Computed values

Cu2HgSiSSe3 [Cm, monoclinic]
functional: optB88-vdW+U
electron band mass: 0.08 m₀

Mg2LuSbO6 [R3], on the lattice of Mg2ScSbO6
functional: LAK
electron band mass: 0.42 m₀

rock-salt strontium oxide, +1% biaxial strain in the (110) plane
functional: HSE
remark: doubtful
electron band mass: 0.51 m₀
experiment: unstrained SrO (Fm-3m): electron mass = 0.77 m_e (polaron, Hall mobility)

InGa6N7 [R3]
functional: GGA-PBEsol
electron band mass: 0.13 m₀

ordered CuIn0.25Ga0.25Al0.5S2 [Amm2, orthorhombic], +2% uniaxial strain along [100], other dimensions held
functional: r²SCAN
electron band mass: 0.21 m₀

C12H8AgN5O3 [C2, monoclinic]
functional: HSE06+D3(BJ)
electron band mass: 2.38 m₀

YCoZn4 [F-43m], at 5 GPa
functional: GGA-PBEsol
electron band mass: 0.84 m₀

RbBaTeF [P4/nmm]
functional: LMBJ
electron band mass: 0.66 m₀